DFT results

Within LAK on r²SCAN geometries, an In atom (bonded to 6 O; 3.96 Å from the defect) at interstitial H (charge -1; as a hydroxyl; nearest metals Zn at 2.5 Å, Ga at 2.5 Å, In at 2.6 Å, In at 2.7 Å and Zn at 3.0 Å) in low-density a-InGaZnO4 (ρ = 5.24 g/cm³) (remark: such values missed their lab check, which had only other elements; a learned potential made the glass; metals trap two of the electrons, and in HSE06 such forms are almost never as stable as charge +1; includes a lasting rearrangement of the glass) is found to have a quadrupole coupling constant C_Q of ¹¹⁵In of -234 MHz.